Simulation summary

crystal & symmetry & case & measured & functional & theoretical energy band gap [eV] \\
\hline
triclinic NiAl$_{3}$ & P$\bar{1}$ & - & NiAl3 (Pnma): band gap = 0 eV (metallic, no gap) & DFT-PBEsol & 0.0 \\
orthorhombic Al$_{2}$S$_{3}$ & Imm2 & at the lattice parameters of Al$_{2}$Se$_{3}$ & unstrained Al2S3 (α, P61): band gap = 4.1 eV (300 K) & DFT-HSE06 & 3.3 \\
full-Heusler TaFe$_{2}$Al & - & pressure: 4 GPa & - & DFT-HSE06 & 1.8 \\
rhombohedral NaBiTe$_{2}$ & R$\bar{3}$m & - & - & DFT-r2SCAN & 1.4 \\
orthorhombic Pt$_{4}$AgTiCu$_{4}$ & Pmmm & -4.5% biaxial strain parallel to (100), zero out-of-plane strain & - & DFT-r2SCAN & 0.0 \\
cubic TaZrMn$_{4}$ & F$\bar{4}$3m & - & - & DFT-PBEsol & 0.0 \\
tetragonal Ba$_{2}$TiTaO$_{6}$ & P4/mmm & - & - & DFT-HSE06 & 0.0 \\
orthorhombic Sc$_{2}$NiAs & Amm2 & - & - & r2SCAN+rVV10 & 0.0 \\